Calculated properties

DFT (PBEsol) gives Hf4TaC3N2 (space group Cm) a density of states within about 0.4 eV of the Fermi level of 0.245 states/eV per atom.